Calculated properties

With DFT-PBEsol, we obtain for the band of the Si-N stretch of N bonded to three Al and Si (mixed with the skeletal bend at Al bonded to four N; one mode per cell) at the reacting site after the step SiMe3(NMe2) → SiMe3* + NMe2* on bare AlN(10-10) (cell area 0.9 nm²) (remark: not checked against measurements; the product may have lower forms; rough, from few k-points) an IIR per cell (in-plane, x + y) of 2.9 km/mol.
With scalar-relativistic ωB97M-V, we obtain for an isolated pair of neutral Kr and Nb atoms (lowest electronic state found, spin-unrestricted) (remark: unlike r2SCAN's) a Nα − Nβ at R = 0.6 Å of 1, a Nα − Nβ at R = 0.7 Å of 1, a Nα − Nβ at R = 1.6 Å of 3 and a Nα − Nβ at R = 1.8 Å of 3.
Calculations on an O atom (bonded to 3 Ga; 3.08 Å from the defect) at an O vacancy holding one H (charge +1; as H on metal; the missing O was bonded to 3 Ga; nearest metals Ga at 1.8 Å, Ga at 2.0 Å, Ga at 2.3 Å, Ga at 3.3 Å and Zn at 3.4 Å) in amorphous Ga-Zn oxide (Ga:Zn = 2:1) with DFT (r2SCAN) (remark: not checked against measurements; a learned potential made the glass; without the cell's charged background, about 0.2 eV higher per unit of positive charge; with the core hole its sign may differ) yield an initial-state chemical shift of the O 1s binding energy from its mean in the defect-free film of 0.06 eV and an O 1s binding energy shift without final-state effects, relative to the same atom in the absence of the defect of 0.16 eV.
Calculations on H3O⁺-mediated acid hydrolysis of Si(OH)2F-F at the silicon–fluorine bond in aqueous media (3 additional explicit water molecules, 1 M etchant, associative mechanism) with ωB97M-V/SMD//B3LYP-D4 (remark: this method missed its lab check; probably too high, as the hydronium must stay beside the bond) yield a Gibbs free energy of association of the separated reactants into the reactant complex at 25 °C of 32.2 kJ/mol, a G(TS1) − G(separated reactants) for Si–O formation at 25 °C of 58.3 kJ/mol, a relative free energy ΔG of the adduct IM1 at 25 °C (separated reactants taken as zero) of 50.9 kJ/mol, a ΔG‡ of TS2 (2 H transfers) measured from the separated reactants at 25 °C of 90.6 kJ/mol, a Gibbs energy ΔG of the 2nd intermediate (addition complex) relative to the infinitely separated reactants at 25 °C of 60.4 kJ/mol and a free energy of the third transition state (Si-F bond breaking with hydrogen transfer) with respect to the isolated reactants at 25 °C of 85.9 kJ/mol.